First-principles data

With r²SCAN+rVV10, we obtain for Ca2N (R-3m, #166) a minimum plasma frequency over polarization directions of 0.90 eV, a solar-weighted absorptance of a planar surface of 67 % and a daylight transmission through a film of thickness 20 nm of 49 %. With DFT-PBEsol, we obtain for In3Pt4Pd2Y3 (P-3m1, #164) (wavelength: 633, thickness: 10) a minimum plasma frequency over polarization directions of 4.77 eV, an intermediate principal plasma energy normalized to the largest of 1, a reflectivity at 633 nm of 72 %, a localized surface plasmon resonance quality factor −ε_1/ε_2 at 633 nm of 1.53, a CIELAB lightness of 77 and a red–green coordinate a* of 15. Calculations on CaSn (Cmcm) with DFT-r2SCAN yield a minimum plasma frequency over polarization directions of 2.29 eV, a solar-weighted absorptance of a planar surface of 59 %, a localized surface plasmon resonance quality factor −ε_1/ε_2 at 250 nm of 0.32, a reflectivity at 250 nm of 43 % and a daylight transmittance at a film thickness of 10 nm of 23 %. Calculations on GaCu2Sr (R-3m, #166) with DFT-r2SCAN yield a minimum plasma frequency over polarization directions of 2.47 eV, a solar-weighted absorptance of a planar surface of 33 %, a localized surface plasmon resonance quality factor −ε_1/ε_2 at 800 nm of 1.16, a reflectivity at 800 nm of 78 %, a daylight transmittance at a film thickness of 10 nm of 53 % and a reflectivity difference ΔR between polarisations at λ = 800 nm of 21 points. With DFT-PBEsol, we obtain for Sn2Li (P4/mmm, #123) (wavelength: 800, thickness: 10) a minimum plasma frequency over polarization directions of 6.75 eV, an intermediate principal plasma energy normalized to the largest of 1, a reflectivity at 800 nm of 88 %, a localized surface plasmon resonance quality factor −ε_1/ε_2 at 800 nm of 1.80, a CIELAB lightness of 95 and a red–green coordinate a* of 0.00. With DFT-r2SCAN, we obtain for half-Heusler PtMgSb a minimum plasma frequency over polarization directions of 6.26 eV, a solar-weighted absorptance of a planar surface of 40 %, a localized surface plasmon resonance quality factor −ε_1/ε_2 at 633 nm of 1.02, a reflectivity at 633 nm of 54 % and a daylight transmittance at a film thickness of 10 nm of 73 %. With DFT-r2SCAN, we obtain for Co2LaB2 (I4/mmm, #139) (wavelength: 633, thickness: 10) a minimum plasma frequency over polarization directions of 3.58 eV, a reflectivity at 633 nm of 50 %, a localized surface plasmon resonance quality factor −ε_1/ε_2 at 633 nm of 0.00, a CIELAB lightness of 74, a red–green coordinate a* of 1 and a yellowness (b*) of 7. With r²SCAN+rVV10, we obtain for Rb5Bi4 (C2/m) a minimum plasma frequency over polarization directions of 0.35 eV, a solar-weighted absorptance of a planar surface of 73 %, a localized surface plasmon resonance quality factor −ε_1/ε_2 at 555 nm of 0.00, a reflectivity at 555 nm of 23 %, a daylight transmittance at a film thickness of 10 nm of 54 % and a reflectivity difference ΔR between polarisations at λ = 555 nm of 15 points. With DFT-r2SCAN, we obtain for PbTlTe2Cl2 (P4mm, #99) (wavelength: 1550, thickness: 10) a minimum plasma frequency over polarization directions of 0.08 eV, an intermediate principal plasma energy normalized to the largest of 1, a photon-energy span of the optically clear window above the lowest-lying plasmon mode of 0.00 eV, a reflectivity at 1550 nm of 70 %, a localized surface plasmon resonance quality factor −ε_1/ε_2 at 1550 nm of 3.82 and a CIELAB lightness of 72. With DFT-PBEsol, we obtain for Ta2BeSi (Amm2) (wavelength: 633, thickness: 10) a minimum plasma frequency over polarization directions of 3.64 eV, an intermediate principal plasma energy normalized to the largest of 0.93, a reflectivity at 633 nm of 53 %, a localized surface plasmon resonance quality factor −ε_1/ε_2 at 633 nm of 0.00, a CIELAB lightness of 77 and a red–green coordinate a* of 1. Calculations on NiTiNa2H6 (P4/mmm, #123) (wavelength: 1064, thickness: 10) with DFT-PBEsol yield a minimum plasma frequency over polarization directions of 2.54 eV, a reflectivity at 1064 nm of 66 %, a localized surface plasmon resonance quality factor −ε_1/ε_2 at 1064 nm of 0.92, a CIELAB lightness of 70, a red–green coordinate a* of 1 and a yellowness (b*) of 23. With DFT-PBEsol, we obtain for In4HgPd5 (R-3m, #166) (wavelength: 800, thickness: 10) a minimum plasma frequency over polarization directions of 7.06 eV, a reflectivity at 800 nm of 89 %, a localized surface plasmon resonance quality factor −ε_1/ε_2 at 800 nm of 4.19, a CIELAB lightness of 69, a red–green coordinate a* of 7 and a yellowness (b*) of -3. Calculations on YCu (Pm-3m) with DFT-r2SCAN yield a minimum plasma frequency over polarization directions of 5.35 eV, a solar-weighted absorptance of a planar surface of 38 %, a reflectivity at 633 nm of 47 % and a daylight transmittance at a film thickness of 10 nm of 51 %. Calculations on SnZnPt (F-43m, #216) (wavelength: 633, thickness: 10) with DFT-PBE yield a minimum plasma frequency over polarization directions of 7.64 eV, a reflectivity at 633 nm of 75 %, a localized surface plasmon resonance quality factor −ε_1/ε_2 at 633 nm of 1.66, a CIELAB lightness of 79, a red–green coordinate a* of 14 and a yellowness (b*) of 18. Calculations on Cu2BaSi (R-3m, #166) (wavelength: 555, thickness: 10) with DFT-PBEsol yield a minimum plasma frequency over polarization directions of 2.98 eV, an intermediate principal plasma energy normalized to the largest of 1, a reflectivity at 555 nm of 50 %, a localized surface plasmon resonance quality factor −ε_1/ε_2 at 555 nm of 0.23, a CIELAB lightness of 74 and a red–green coordinate a* of 1. Calculations on Cs4Br3F2 (P-1, #2) with DFT-r2SCAN yield a minimum plasma frequency over polarization directions of 0.01 eV, a solar-weighted absorptance of a planar surface of 77 %, a localized surface plasmon resonance quality factor −ε_1/ε_2 at 633 nm of 0.00, a reflectivity at 633 nm of 22 % and a daylight transmittance at a film thickness of 10 nm of 96 %. With DFT-PBE, we obtain for Li7TlSe2 (I4/mmm) (wavelength: 633, thickness: 10) a minimum plasma frequency over polarization directions of 0.25 eV, a photon-energy span of the optically clear window above the lowest-lying plasmon mode of 0.30 eV, a reflectivity at 633 nm of 33 %, a localized surface plasmon resonance quality factor −ε_1/ε_2 at 633 nm of 0.00, a CIELAB lightness of 66 and a red–green coordinate a* of -2. With DFT-PBEsol, we obtain for YLu2S4 (C2/m, #12) (wavelength: 633, thickness: 10) a minimum plasma frequency over polarization directions of 3.03 eV, a photon-energy span of the optically clear window above the lowest-lying plasmon mode of 1.25 eV, a reflectivity at 633 nm of 11 %, a localized surface plasmon resonance quality factor −ε_1/ε_2 at 633 nm of 0.00, a CIELAB lightness of 46 and a red–green coordinate a* of -2. Calculations on BaPtBi (P-6m2) (wavelength: 633, thickness: 10) with DFT-PBEsol yield a minimum plasma frequency over polarization directions of 2.44 eV, a reflectivity at 633 nm of 53 %, a localized surface plasmon resonance quality factor −ε_1/ε_2 at 633 nm of 0.19, a CIELAB lightness of 73, a red–green coordinate a* of 4 and a yellowness (b*) of 14. With DFT-r2SCAN, we obtain for BaSrNb2O6 (Fm-3m) a minimum plasma frequency over polarization directions of 4.74 eV and a solar-weighted absorptance of a planar surface of 36 %. With DFT-PBE, we obtain for InZn2Y2 (P4/mbm, #127) (wavelength: 300, thickness: 10) a minimum plasma frequency over polarization directions of 3.19 eV, a reflectivity at 300 nm of 46 %, a localized surface plasmon resonance quality factor −ε_1/ε_2 at 300 nm of 0.23, a CIELAB lightness of 77, a red–green coordinate a* of 1 and a yellowness (b*) of 2. With DFT-PBE, we obtain for ScCrC2 (P63/mmc) (wavelength: 633, thickness: 10) a minimum plasma frequency over polarization directions of 4.17 eV, a reflectivity at 633 nm of 45 %, a localized surface plasmon resonance quality factor −ε_1/ε_2 at 633 nm of 0.18, a CIELAB lightness of 67, a red–green coordinate a* of 10 and a yellowness (b*) of -6. With DFT-PBEsol, we obtain for SnLi3 (Fm-3m, #225) (wavelength: 800, thickness: 10) a minimum plasma frequency over polarization directions of 5.84 eV, an intermediate principal plasma energy normalized to the largest of 1, a photon-energy span of the optically clear window above the lowest-lying plasmon mode of 0.58 eV, a reflectivity at 800 nm of 89 %, a localized surface plasmon resonance quality factor −ε_1/ε_2 at 800 nm of 5.44 and a CIELAB lightness of 46. Calculations on TaHgS2 (Pmc2_1, #26) (wavelength: 1200, thickness: 10) with r²SCAN+rVV10 yield a minimum plasma frequency over polarization directions of 1.00 eV, an intermediate principal plasma energy normalized to the largest of 0.53, a photon-energy span of the optically clear window above the lowest-lying plasmon mode of 0.00 eV, a reflectivity at 1200 nm of 54 %, a localized surface plasmon resonance quality factor −ε_1/ε_2 at 1200 nm of 0.57 and a CIELAB lightness of 56. Calculations on Cu3SrO4 (Pmmm, #47) with DFT-r2SCAN yield a minimum plasma frequency over polarization directions of 0.34 eV, a solar-weighted absorptance of a planar surface of 51 %, a localized surface plasmon resonance quality factor −ε_1/ε_2 at 633 nm of 0.70, a reflectivity at 633 nm of 38 % and a daylight transmittance at a film thickness of 10 nm of 88 %. Calculations on NaLiAuIn (F-43m) with DFT-r2SCAN yield a minimum plasma frequency over polarization directions of 6.74 eV, a solar-weighted absorptance of a planar surface of 25 %, a localized surface plasmon resonance quality factor −ε_1/ε_2 at 633 nm of 3.12, a reflectivity at 633 nm of 85 % and a daylight transmittance at a film thickness of 10 nm of 65 %. Calculations on Nb3ScS8 (P-3m1, #164) with DFT-r2SCAN yield a minimum plasma frequency over polarization directions of 0.75 eV, a solar-weighted absorptance of a planar surface of 65 % and a daylight transmittance at a film thickness of 200 nm of 0.0 %. Calculations on Ti2Ga6SiC (R-3m) (wavelength: 532, thickness: 10) with DFT-PBEsol yield a minimum plasma frequency over polarization directions of 2.89 eV, a reflectivity at 532 nm of 82 %, a localized surface plasmon resonance quality factor −ε_1/ε_2 at 532 nm of 1.35, a CIELAB lightness of 94, a red–green coordinate a* of 3 and a yellowness (b*) of 0.00. With DFT-PBEsol, we obtain for NaB2P2 (Pmm2, #25) (wavelength: 633, thickness: 10) a minimum plasma frequency over polarization directions of 2.07 eV, a photon-energy span of the optically clear window above the lowest-lying plasmon mode of 0.15 eV, a reflectivity at 633 nm of 36 %, a localized surface plasmon resonance quality factor −ε_1/ε_2 at 633 nm of 0.00, a CIELAB lightness of 42 and a red–green coordinate a* of 21. Calculations on AlCaLi (Pnma, #62) (wavelength: 350, thickness: 10) with DFT-PBEsol yield a minimum plasma frequency over polarization directions of 1.85 eV, an intermediate principal plasma energy normalized to the largest of 0.95, a reflectivity at 350 nm of 59 %, a localized surface plasmon resonance quality factor −ε_1/ε_2 at 350 nm of 0.88, a CIELAB lightness of 85 and a red–green coordinate a* of -2. Calculations on BiPd5CsS2 (P4/mmm, #123) (wavelength: 633, thickness: 10) with r²SCAN+rVV10 yield a minimum plasma frequency over polarization directions of 0.62 eV, a reflectivity at 633 nm of 36 %, a localized surface plasmon resonance quality factor −ε_1/ε_2 at 633 nm of 0.00, a CIELAB lightness of 71, a red–green coordinate a* of -2 and a yellowness (b*) of -7. With DFT-PBE, we obtain for ε1-Cu3Ge (Pmmn) (wavelength: 633, thickness: 10) a minimum plasma frequency over polarization directions of 6.01 eV, a reflectivity at 633 nm of 60 %, a localized surface plasmon resonance quality factor −ε_1/ε_2 at 633 nm of 0.11, a CIELAB lightness of 83, a red–green coordinate a* of -2 and a yellowness (b*) of -1.